Calculated properties

| Crystal | System | Theory | Remark | Result |
|---|---|---|---|---|
| Si(100)-(2×1), with one F on each dimer atom | etch step F(g) → F (on its neighbour Si), with the surface's Si-Si parted (the first reaction of F• near the Si-Si back bond of (*Si)2SiF2; once the site has reacted with 1 F2), 1.18 nm² cell | RPBE//r2SCAN+rVV10 | not checked against measurements | reaction energy (from the separated reactants to the product) -2.83 eV |
| C₂H₂(ads) → CHC(ads) + H(ads) on Mo(110) at an O precoverage of 10.7 nm⁻² | in-plane cell area 1.12 nm² | rev-vdW-DF2 | not checked against measurements; the layer rearranges into a lower form than its reference; the layer has a lower arrangement that the search missed | reaction energy (each species adsorbed separately) 0.65 eV |
| Cl atom transfer from adsorbed SiCl₂OH to the Si-terminated (112) surface of tetragonal MoSi₂, leaving SiClOH* | - | RPBE//rev-vdW-DF2 | not checked against measurements | reaction energy (each species adsorbed separately) -0.43 eV |
| OH-terminated amorphous TiO₂ (4.1 OH nm⁻²) | reaction [C2H5O]* + Ru(tmm)(CO)3 → [C2H5O]Ru(tmm)(CO)2* + CO (Ru(tmm)(CO)3 = tricarbonyl(trimethylenemethane)ruthenium) at a full inhibitor layer of ethanol (bound by EtOH + OH* → C2H5O* + H2O; 4.1 per nm²), A = 1.46 nm² per cell | ωB97M-V//r2SCAN+rVV10 | not checked against measurements; one patch of a glass that a learned potential made; the separated products may be too high | reaction energy (from the separated reactants to the separated products) 0.49 eV |
| surface reaction cyclo[C(CH₃)(SiCl)CHCHCHCH](ads) → MeCp(ads) + SiCl(ads) on PtSi(011) with Si termination (b < a < c setting) | - | r2SCAN+rVV10//rev-vdW-DF2 | not checked against measurements; the surface itself rearranges | reaction energy (each species adsorbed separately) 0.06 eV |
| a-WO₃ surface (4.1 OH nm⁻²) representing the native oxide of tungsten | reaction Hf(NMe2)4 → HfC8H24N4(H2)* (in which the surface's O-H bond parts, with what it took from the surface in brackets; Hf(NMe2)4 = tetrakis(dimethylamido)hafnium) at a full inhibitor layer of (dimethylamino)trimethylsilane (bound by SiMe3(NMe2) + H* → SiC3H9* + C2H7N; 2.7 per nm²), less one molecule per cell,, A = 1.46 nm² per cell | rev-vdW-DF2//r2SCAN+rVV10 | not checked against measurements; one patch of a glass that a learned potential made | reaction energy (from the separated reactants to the adsorbed products) -0.32 eV |
| surface reaction CH₂CH(CH₂)O* + O* ⟶ CH₂CH(CH)O* + OH* on the Rh(211) slab | - | rev-vdW-DF2 | not checked against measurements | reaction energy (each species adsorbed separately) -0.51 eV |
| TiN(111), with a full layer of O in the places of the next N, and H on one O in three | etch step *Ti + *OH + HCl(g) → *Ti-Cl + H2O(g) (HCl turning OH into H2O), surface area of 0.93 nm² per cell | rev-vdW-DF2//r2SCAN+rVV10 | not checked against measurements; a surface atom is also pulled from its site | reaction energy (from the separated reactants to the separated products) 2.08 eV; reaction energy (from the separated reactants to the adsorbed products, before desorption) 1.25 eV |
| loss of a C atom from CH₂C* to the Hf/N-terminated HfN(100) surface, leaving CH₂* + C* | - | optB88-vdW//rev-vdW-DF2 | not checked against measurements; the program warned about an electronic state | reaction energy (each species adsorbed separately) 0.65 eV |
| CH₃CH₂CC* → CH₃CHCC* + H* on Co/Si-terminated CoSi₂(110) | - | RPBE//rev-vdW-DF2 | not checked against measurements | reaction energy (each species adsorbed separately) 0.56 eV |
| H₂O_ads + Br_ads → HBr_ads + OH_ads on Mo₂N(001) (β phase, Mo/N-terminated) | - | optB88-vdW//rev-vdW-DF2 | not checked against measurements | reaction energy (each species adsorbed separately) 1.51 eV |
| reaction Me-amd* → CH3NC(CH3)NCH2* + H* on Al-terminated RuAl(100) | Me-amd: N,N'-dimethylacetamidinate | RPBE//rev-vdW-DF2 | not checked against measurements | reaction energy (each species adsorbed separately) 0.48 eV |